{"formula": "Cs3Au3P2", "sg": "R-3m, #166", "xc": "PBEsol+D3", "computed bandgap energy [eV]": 1.35}
{"formula": "Ga2PN", "sg": "P4/mmm, #123", "case": "+1.2% isotropic strain within the (001) plane", "xc": "GGA-PBEsol", "lowest zone-center optical phonon frequency (negative if imaginary) [cm^-1]": -246.7}
{"formula": "KMg4Sb3", "sg": "P4/mmm, #123", "xc": "AM05", "lowest zone-center optical phonon frequency (negative if imaginary) [cm^-1]": 46.83}
{"formula": "Co2PtNi2", "sg": "C2/m, #12", "xc": "EAM (force field)", "mean atomic volume [Å³ per atom]": 11.5}
{"formula": "Y2ScAg", "sg": "P4mm, #99", "xc": "GGA-PBEsol", "remark": "without LO-TO splitting", "highest phonon wavenumber at q = 0 (without LO–TO splitting) [cm^-1]": 171}
{"formula": "A15 Nb3Ir", "xc": "vdW-DF2", "average DOS within approximately ±0.4 eV of the Fermi level [states/eV per atom]": 0.825}
{"formula": "TlCdBiCl6", "sg": "P312, #149", "xc": "DFT-LDA", "effective mass of electrons [mₑ]": 0.96}
{"formula": "TaRh2Al3", "sg": "P4/mmm, #123", "xc": "MACE-MPA-0 (machine-learned potential)", "frequency of the highest optical mode at Γ in the computed cell [cm^-1]": 360.6}